{"compound": "MgHgTe2", "space_group": "P3m1", "method": "DFT-HSE06", "theoretical smallest valence-to-conduction band gap at the same k-point [eV]": 0.997}
{"compound": "CaAl2Se4", "space_group": "Cccm, orthorhombic", "system": "point defect Si_Al, 1 out of 12", "method": "DFT-r2SCAN", "substitution energy E_sub [eV]": 3.01}
{"compound": "TiSn2S6", "space_group": "P-31m", "method": "r2SCAN+D3(BJ)", "average volume per atom [Å³ per atom]": 22.0}
{"compound": "SrAs", "space_group": "P-6m2, hexagonal", "system": "point defect Pb_As, Pb doping level: 12.5%", "method": "DFT-r2SCAN", "unit-cell edge length a [Å]": 4.902, "lattice constant c [Å]": 6.193, "mean distance between the dopant and the closest atom [Å]": 2.941, "relative variation of the volume per atom [%]": 3.657}
{"compound": "In4P3As", "space_group": "I212121, orthorhombic", "system": "point defect Ge_As, 1 out of 4", "method": "HSEsol", "remark": "doubtful", "theoretical widest band gap in the vicinity of the Fermi level [eV]": 0.497, "total spin moment per cell [Bohr magnetons]": 1}
{"compound": "post-titanite CaGe2O5", "system": "point defect Nb_Ge (6-fold site), 1 out of 8", "method": "SevenNet-l3i5 (machine-learned potential)", "substitution energy E_sub [eV]": -1.97}
{"compound": "WRh3", "space_group": "P63/mmc", "system": "V substituting for W, 1 in 6", "method": "DFT (LDA)", "density of states within about 0.4 eV of the Fermi energy [states/eV per atom]": 0.720}
{"compound": "Ca2CdAs2", "space_group": "Cmc21, orthorhombic", "system": "point defect V_As (q = 0) (8-fold site), 30-atom supercell, referenced to the pure elements", "method": "DFT-PBEsol", "formation energy [eV]": 2.90}
{"compound": "AuCu2In4", "space_group": "C2/m, monoclinic", "system": "(100) face, slab thickness = 3.6 Å", "method": "HISS", "theoretical energy gap [eV]": 0.00}
{"compound": "Cs2CoSiO4", "space_group": "Cmc21, orthorhombic", "system": "point defect B_Si, 1 out of 4", "method": "DFT-r2SCAN", "total spin moment per cell [Bohr magnetons]": 13, "largest local spin magnetic moment μ_spin [Bohr magnetons]": 2.726}
{"compound": "Y5TiN6", "space_group": "C2/m, monoclinic", "system": "point defect O_N (site 1 of 2), 1 out of 18", "method": "DFT-r2SCAN", "substitution energy E_sub [eV]": -2.82}
{"compound": "TaSb", "space_group": "P213", "method": "DFT-PBEsol", "density of states within about 0.4 eV of the Fermi energy [states/eV per atom]": 0.684, "modulus of rigidity (Hill average) [GPa]": 72.67, "Young's modulus E in the Hill approximation [GPa]": 189.3, "C11 [GPa]": 262.8, "C12 [GPa]": 108.3, "C44 [GPa]": 69.76}
{"compound": "CaCo2As2", "space_group": "P4/nmm", "system": "(100) surface, 4.0 Å film", "method": "DFT-PBEsol", "E_vac − E_F [eV]": 3.78}
{"compound": "Ir3Co", "space_group": "Imm2, orthorhombic", "system": "(100) face, slab thickness = 8.1 Å", "method": "DFT-PBEsol", "nearest-neighbor distance averaged over all atoms [Å]": 2.521, "slab thickness between the outermost nuclei [Å]": 6.525, "minimum nearest-neighbour distance [Å]": 2.436}
{"compound": "Mg2PtPd3", "space_group": "Cmmm, orthorhombic", "system": "(100) face, slab thickness = 4.0 Å", "method": "r2SCAN+SOC", "remark": "doubtful", "density of states within about 0.2 eV of the Fermi energy [states/eV per atom]": 0.653}
{"compound": "clinopyroxene MgGeO3", "system": "point defect Zn_Mg (site 1 of 2), 1 out of 8", "method": "DFT-PBEsol", "substitution energy E_sub [eV]": 3.02}
{"compound": "TaNbWMo", "space_group": "P4mm, tetragonal", "system": "(110) face, slab thickness = 4.5 Å", "method": "DFT-HSE06", "density of states within about 0.2 eV of the Fermi energy [states/eV per atom]": 0.907}
{"compound": "Pd4Ag3", "space_group": "Immm, orthorhombic", "method": "OFR2", "density of states within about 0.4 eV of the Fermi energy [states/eV per atom]": 0.880}
{"compound": "In2Ga2Se3Te", "space_group": "Pm", "system": "sheet, 1 layer", "method": "rVV10", "remark": "doubtful", "ionization potential [eV]": 6.02}
{"compound": "Y4CSn2", "space_group": "I4/mmm, tetragonal", "method": "DFT-r2SCAN", "unit-cell edge length a [Å]": 4.790, "lattice constant c [Å]": 15.94, "density [g/cm^3]": 5.495, "nearest-neighbor distance averaged over all atoms [Å]": 2.664, "minimum nearest-neighbour distance [Å]": 2.395}
{"compound": "MnRhAs", "space_group": "P63mc, hexagonal", "method": "DFT-PBEsol", "lowest zone-center optical phonon frequency (negative if imaginary) [cm^-1]": 83.35}
{"compound": "CuNi5Sb2", "space_group": "I4/mmm, tetragonal", "method": "DFT-r2SCAN", "density [g/cm^3]": 9.701, "nearest-neighbor distance averaged over all atoms [Å]": 2.619, "unit-cell edge length a [Å]": 5.299, "lattice constant c [Å]": 7.321, "average distance from Ni to its 12 nearest neighbors [Å]": 2.629, "average distance from Cu to its 12 nearest neighbors [Å]": 2.629}
{"compound": "WV2O6", "space_group": "P42/mnm", "system": "(100) surface, 9.3 Å film", "method": "DFT-r2SCAN", "remark": "doubtful: the result may owe much to the strain of another method's geometry", "theoretical energy gap [eV]": 0.00}
{"compound": "LaAgGa2Al", "space_group": "I-4m2, tetragonal", "system": "(100) face, slab thickness = 6.4 Å", "method": "SevenNet-0 (machine-learned potential)", "surface formation energy [J/m2]": 0.89}
{"compound": "SrPd4In", "space_group": "F-43m, cubic", "system": "point defect Sr_In (q = 0), 24-atom host supercell", "method": "BEEF-vdW", "density of states within about 0.4 eV of the Fermi energy [states/eV per atom]": 0.466}
{"compound": "Mg2Ge2PAs3", "space_group": "C2", "system": "Te substituting for As (site 1 of 2), 1 in 12", "method": "r2SCAN+D3(BJ)-ATM", "theoretical widest band gap in the vicinity of the Fermi level [eV]": 1.038, "theoretical energy of the lowest unoccupied state relative to the highest occupied state [eV]": 0.000}
{"compound": "cubic ZrV2O7", "space_group": "Pa-3, cubic", "system": "point defect Ru_V, 1 out of 8", "method": "DFT-HSE06", "total spin moment per cell [Bohr magnetons]": 1, "largest local spin magnetic moment μ_spin [Bohr magnetons]": 0.588}
{"compound": "HfZrBiSb", "system": "film, in (11-20) orientation,, slab thickness of about 10 Å", "method": "DFT-PBEsol", "E_vac − E_F [eV]": 4.01}
{"compound": "Ge2Si3", "space_group": "I-4m2, tetragonal", "system": "point defect Sn_Si (site 2 of 3), 1 out of 18", "method": "DFT-HSE06", "theoretical widest band gap in the vicinity of the Fermi level [eV]": 0.992, "theoretical energy of the lowest unoccupied state relative to the highest occupied state [eV]": 0.992}
{"compound": "Hf2ZrS4Se2", "space_group": "P1, triclinic", "system": "point defect Ti_Zr, 1 out of 4", "method": "BEEF-vdW", "theoretical widest band gap in the vicinity of the Fermi level [eV]": 0.684, "theoretical energy of the lowest unoccupied state relative to the highest occupied state [eV]": 0.684}
{"compound": "YFe4Ge2", "space_group": "P42/mnm, tetragonal", "system": "(100) face, slab thickness = 7.1 Å", "method": "DFT-PBEsol", "surface formation energy [J/m2]": 2.06}
{"compound": "Ti4Rh3Co", "space_group": "P4/mmm, tetragonal", "system": "point defect Hf_Ti (13-fold site), 1 out of 16", "method": "DFT-r2SCAN", "unit-cell edge length a [Å]": 2.993, "lattice constant c [Å]": 13.01, "mean dopant-site bond length (CN = 13) [Å]": 2.809, "relative variation of the volume per atom [%]": 1.248}